Calculations on interstitial N paired with Ru substituting for Cu in copper (Cu) (Fm$\bar{3}$m) (supercell of 108 sites, pair distance 3.12 Å, 3 shared host neighbours, N with 6 neighbouring Cu) with RPBE on rescaled r2SCAN geometries (remark: not checked against measurements) yield a binding energy (positive for attraction) of -0.102 eV.